Simulation summary

Task: estimate the HSE06 on r²SCAN geometries result for a Zn atom (bonded to 4 O; 3.60 Å from the defect) at an O vacancy (charge 0; the missing O was bonded to 2 In and 2 Zn; nearest metals In at 1.7 Å, Zn at 1.8 Å, In at 2.4 Å, Ga at 3.0 Å and Zn at 3.5 Å) in glassy InGaZnO4 (remark: such values missed their lab check; a learned potential made the glass; includes a lasting rearrangement of the glass).
Answer: quadrupole coupling C_Q of ⁶⁷Zn 11.9 MHz